First-principles data

Task: estimate the HSE result for V_O+NH near the interface of amorphous Al2O3 on amorphous InGaZnO4 (2.4 Å into the amorphous InGaZnO4 from interface 1) (remark: one site in one model; not checked against measurements).
Answer: binding energy (positive if bound) relative to a free NH radical, charge +1 before and after 3.57 eV and binding energy (positive if bound) relative to a free NH radical, charge 0 before and after 5.01 eV

Q: What does HISS give for V_O + NH near the interface of a-SiO2 on a-InGaZnO4 (model no. 2) (1.2 Å into the amorphous InGaZnO4 from interface 1) (remark: one site in one model; the defect moves or rebonds away from this site; a nearby site is lower; a lower structure may be missing; not checked against measurements)?
A: The NH binding energy Eb (free-radical reference, EF at the a-InGaZnO4 VBM, positive = bound) is -0.58 eV and the NH binding energy Eb (vs. free radical, positive = bound, EF at a-InGaZnO4 midgap) is 1.92 eV.

Task: estimate the r²SCAN result for V_O+NH near the interface of amorphous HfO2 on amorphous In2O3 (6.5 Å into the amorphous In2O3 from interface 1) (remark: one site in one model; a lower structure may be missing; the passivant doesn't stay bonded at the defect; not checked against measurements).
Answer: binding energy (positive if bound) relative to a free NH radical, charge +2 before and after 2.66 eV, NH binding energy Eb (free-radical reference, EF at the a-In2O3 VBM, positive = bound) 2.66 eV and NH binding energy Eb (vs. free radical, positive = bound, EF at a-In2O3 midgap) 2.70 eV

Task: estimate the r²SCAN result for V_O+NH near the interface of amorphous Al2O3 on amorphous In3GaZn2O8 (0.4 Å into the amorphous Al2O3 from interface 1) (remark: one site in one model; a lower structure may be missing; not checked against measurements).
Answer: NH binding energy Eb (free-radical reference, EF at the a-In3GaZn2O8 VBM, positive = bound) 0.19 eV, NH binding energy Eb (vs. free radical, positive = bound, EF at a-In3GaZn2O8 midgap) 1.37 eV and energy released on capture of a gas-phase NH radical (EF = E_VBM + Eg in amorphous In3GaZn2O8) 2.55 eV

Task: estimate the HISS result for V_O+NH near the interface of amorphous Al2O3 on amorphous InGaZn4O7 (0.1 Å into the amorphous Al2O3 from interface 1) (remark: one site in one model; the passivant doesn't stay bonded at the defect; not checked against measurements).
Answer: binding energy (positive if bound) relative to a free NH radical, charge +1 before and after 4.20 eV, binding energy (positive if bound) relative to a free NH radical, charge 0 before and after 5.47 eV and energy released on capture of a gas-phase NH radical (EF = E_VBM + Eg in amorphous InGaZn4O7) 5.47 eV

Task: estimate the r²SCAN result for an O vacancy with added NH near the interface of amorphous HfO2 on amorphous InGaZn4O7 (0.2 Å into the amorphous HfO2 from interface 1) (remark: one site in one model; the defect moves or rebonds away from this site; a lower structure may be missing; includes a wider rearrangement of the stack; not checked against measurements).
Answer: binding energy (positive if bound) relative to a free NH radical, charge +2 before and after 0.79 eV